(100) CuMg₃Pd surface (Cmcm), 6.7 Å slab by r2SCAN => average nearest-neighbor distance 2.655 Å, film thickness t from the outermost nuclear positions 4.671 Å, min. internuclear distance 2.563 Å
(100) Au₃CoCu₂Sn₆ surface (C2/m), 13.0 Å slab by r2SCAN => average nearest-neighbor distance 2.641 Å, film thickness t from the outermost nuclear positions 11.75 Å, min. internuclear distance 2.542 Å